Within DFT (PBEsol), Al3P2N (P-4m2, tetragonal) is found to have a calculated lowest direct bandgap of 1.801 eV.